r2SCAN+rVV10 run on Cs2KAmCl6 (Fm-3m, No. 225) finished: shortest Am–Cl distance = 2.68 Å, shortest K–Cl distance = 2.92 Å, shortest Cs–Cl distance = 3.96 Å
r²SCAN run on Ti6GeN (R-3m, No. 166) finished: shortest Ti–N distance = 2.05 Å, shortest Ti–Ge distance = 2.76 Å
r²SCAN run on Nb2PdPt6 (C2/m, No. 12) finished: shortest Pt–Pt distance = 2.66 Å, shortest Nb–Pt distance = 2.71 Å, shortest Nb–Pd distance = 2.77 Å
r2SCAN+rVV10 run on Nb2PtSe4S2 (C2/m, No. 12) finished: shortest Pt–S distance = 2.33 Å, shortest Pt–Se distance = 2.46 Å, shortest Nb–S distance = 2.48 Å, shortest Nb–Se distance = 2.62 Å
r²SCAN run on HfMnAl2 (P4/mmm) finished: shortest Hf–Al distance = 2.86 Å, shortest Mn–Al distance = 2.86 Å
r2SCAN+rVV10 run on CsGdSe2 (R-3m) finished: shortest Gd–Se distance = 2.91 Å, shortest Cs–Se distance = 3.57 Å
r²SCAN run on La2AlSi2 (Pbam, No. 55) finished: shortest Si–Si distance = 2.38 Å, shortest Al–Si distance = 2.78 Å, shortest La–Si distance = 3.06 Å
r²SCAN run on AcSi7P10 (P1) finished: shortest Si–P distance = 2.20 Å, shortest Ac–P distance = 3.34 Å